First-principles data

Formula & System & Functional & Remark & Result \\
\hline
H-terminated Si(100)-(2×1) (one H per dimer atom) & P atom (in Cl2P; bonded to 2 Cl, and to Si of the surface) of reacted PCl3 (split into Cl2P (on Si) and Cl (on Si)), coverage 0.85 per nm² & HSE06 ΔSCF on r²SCAN+rVV10 geometries & its lab check passed, but had no case like this; other products may be lower; less sure, as electrons probably drifted into a level that the hole pulls down & P 2p3/2 core-electron binding energy (CEBE) from the adsorbate-free substrate's vacuum level on a scale anchored to one measured line 136.31 eV \\
In-terminated InP(001) capped with Al₂O₃ & mean line of the regular P atoms inside the InP in a stack & r²SCAN ΔSCF on HSE06 geometries & one small model of the interface & P 2p3/2 binding energy relative to the InP VBM, calibrated to one measured peak 127.82 eV \\
HfO2 on In-terminated InP(001) & mean line of the regular P atoms inside the InP in a stack & PBEsol ΔSCF on HSE06 geometries & one small model of the interface & P 2p3/2 binding energy relative to the InP VBM, calibrated to one measured peak 128.23 eV \\
gaseous tetrakis(trifluorophosphine)platinum (Pt(PF3)4) & P atom (bonded to 3 F and Pt; one of 4 alike), isolated molecule & r²SCAN ΔSCF on r²SCAN+rVV10 geometries & its lab check passed, but lacked some of these elements & vacuum-referenced P 2p3/2 core-level binding energy calibrated against one experimental peak 141.23 eV; ΔEB(P 2p3/2) relative to P bound to 3 H in PH₃(g) 4.19 eV; initial-state component of the P 2p3/2 binding energy shift with respect to P coordinated by 3 H atoms in gaseous PH₃ 4.97 eV; electronic relaxation part of the phosphorus 2p3/2 XPS shift, referenced to P attached to 3 H in PH₃ vapour -0.78 eV \\
gaseous tetrakis(trifluorophosphine)nickel (Ni(PF3)4) & P atom (bonded to 3 F and Ni; one of 4 alike), isolated molecule & r²SCAN ΔSCF on r²SCAN+rVV10 geometries & its lab check passed, but lacked some of these elements & vacuum-referenced P 2p3/2 core-level binding energy calibrated against one experimental peak 141.14 eV; ΔEB(P 2p3/2) relative to P bound to 3 H in PH₃(g) 4.10 eV; initial-state component of the P 2p3/2 binding energy shift with respect to P coordinated by 3 H atoms in gaseous PH₃ 4.73 eV; electronic relaxation part of the phosphorus 2p3/2 XPS shift, referenced to P attached to 3 H in PH₃ vapour -0.63 eV \\
dried amorphous SiO2, with strained, exposed Si and 1.4 free OH per nm² & P atom (bonded to 3 H, and to Si of the surface) of intact adsorbed PH3, coverage 0.69 per nm² & HSE06 ΔSCF on r²SCAN+rVV10 geometries & its lab check passed, but had no case like this; one small patch, and a learned potential made the glass; the surface is metastable, as it has a lower form & P 2p3/2 core-electron binding energy (CEBE) from the adsorbate-free substrate's vacuum level on a scale anchored to one measured line 138.63 eV \\
bare NiAl (110) substrate & P atom (bonded to 3 Cl, and to Ni of the surface) of intact adsorbed PCl3, coverage 1.08 per nm² & r²SCAN ΔSCF on r²SCAN+rVV10 geometries & its lab check passed, but had no case like this; at best metastable, as a reacted form is lower & BE(P 2p3/2) relative to the Fermi edge with single-line experimental calibration 132.18 eV \\
gaseous phosphorus trichloride (PCl3) & P atom (bonded to 3 Cl), isolated molecule & HSE06 ΔSCF on r²SCAN+rVV10 geometries & - & vacuum-referenced P 2p3/2 core-level binding energy calibrated against one experimental peak 139.99 eV; ΔEB(P 2p3/2) relative to P bound to 3 H in PH₃(g) 2.95 eV \\
hydroxyl-terminated α-Al₂O₃(0001) at a bridging OH coverage of 15.3 nm⁻² & P atom (bonded to 5 F, and to O of the surface) of intact adsorbed PF5, coverage 0.73 per nm² & PBEsol ΔSCF on r²SCAN+rVV10 geometries & its lab check passed, but had no case like this; at best metastable, as a reacted form is lower; a bond of the surface opens & P 2p3/2 core-electron binding energy (CEBE) from the adsorbate-free substrate's vacuum level on a scale anchored to one measured line 140.30 eV \\
bare Ir(111) & P atom (in PH2; bonded to 2 H, and to 2 Ir of the surface) of reacted PH3 (split into PH2 (on Ir) and H (on Ir)), coverage 0.98 per nm² & PBEsol ΔSCF on r²SCAN+rVV10 geometries & its lab check passed, but had no case like this; other products may be lower & BE(P 2p3/2) relative to the Fermi edge with single-line experimental calibration 129.96 eV \\
clean W(110) surface & P atom (in HP; bonded to H, and to 4 W of the surface) of reacted PH3 (split into HP (on W) and 2 × H (on W)), coverage 0.88 per nm² & PBEsol ΔSCF on r²SCAN+rVV10 geometries & its lab check passed, but had no case like this; other products may be lower & BE(P 2p3/2) relative to the Fermi edge with single-line experimental calibration 129.34 eV \\
bare InP(110) & surface P atom (bonded to 3 In, and to F of the adsorbate; 0.4 Å below the adsorbate-free surface's top heavy atom) beside reacted XeF2 (split into Xe (with no bond to the surface), F (on P) and F (on In)), coverage 0.68 per nm² & HSE06 ΔSCF on r²SCAN+rVV10 geometries & its lab check passed, but had no case like this; other products may be lower & P 2p3/2 core-electron binding energy (CEBE) from the adsorbate-free substrate's vacuum level on a scale anchored to one measured line 135.30 eV; P 2p3/2 BE shift from the substrate signal 1.96 eV \\
clean Rh(111) surface & P atom (in HP; bonded to H, and to 3 Rh of the surface) of reacted PH3 (split into HP (on Rh) and 2 × H (on Rh)), coverage 1.01 per nm² & RPBE ΔSCF on r²SCAN+rVV10 geometries & its lab check passed, but had no case like this; other products may be lower & BE(P 2p3/2) relative to the Fermi edge with single-line experimental calibration 129.34 eV \\
clean Al(111) surface & P atom (bonded to 3 H, and to Al of the surface) of intact adsorbed PH3, coverage 0.91 per nm² & RPBE ΔSCF on r²SCAN+rVV10 geometries & its lab check passed, but had no case like this & BE(P 2p3/2) relative to the Fermi edge with single-line experimental calibration 131.29 eV \\
bare β-Si₃N₄ (0001) surface & P atom (in PH2; bonded to 2 H, and to Si of the surface) of reacted PH3 (split into PH2 (on Si) and H (on N)), coverage 0.67 per nm² & r²SCAN ΔSCF on r²SCAN+rVV10 geometries & its lab check passed, but had no case like this; the surface is metastable, as it has a lower form; other products may be lower & P 2p3/2 core-electron binding energy (CEBE) from the adsorbate-free substrate's vacuum level on a scale anchored to one measured line 134.94 eV \\
fully strained In₀.₅Ga₀.₅P epilayer on GaAs(001) & mean line of the regular P atoms inside the In0.5Ga0.5P in a stack & HSE06 ΔSCF & one small model of the interface; the alloy is an ordered stand-in & P 2p3/2 binding energy relative to the GaAs VBM, calibrated to one measured peak 128.15 eV \\
clean Cu(111) surface & P atom (bonded to 3 H, and to Cu of the surface) of intact adsorbed PH3, coverage 1.14 per nm² & r²SCAN ΔSCF on r²SCAN+rVV10 geometries & its lab check passed, but had no case like this & BE(P 2p3/2) relative to the Fermi edge with single-line experimental calibration 131.02 eV \\
gaseous phosphorus trifluoride (PF3) & P atom (bonded to 3 F), isolated molecule & HSE06 ΔSCF on r²SCAN+rVV10 geometries & - & vacuum-referenced P 2p3/2 core-level binding energy calibrated against one experimental peak 142.02 eV; ΔEB(P 2p3/2) relative to P bound to 3 H in PH₃(g) 4.98 eV \\
bare RuAl (110) substrate & P atom (bonded to 2 Ru and 2 Al of the surface) of reacted PCl3 (split into P (on Al and Ru) and 3 × Cl (on Al and Ru)), coverage 1.00 per nm² & r²SCAN ΔSCF on r²SCAN+rVV10 geometries & its lab check passed, but had no case like this; other products may be lower & BE(P 2p3/2) relative to the Fermi edge with single-line experimental calibration 128.52 eV \\
bare AlN (10-10) substrate & P atom (bonded to 3 H, and to Al of the surface) of intact adsorbed PH3, coverage 1.08 per nm² & HSE06 ΔSCF on r²SCAN+rVV10 geometries & its lab check passed, but had no case like this & P 2p3/2 core-electron binding energy (CEBE) from the adsorbate-free substrate's vacuum level on a scale anchored to one measured line 136.78 eV \\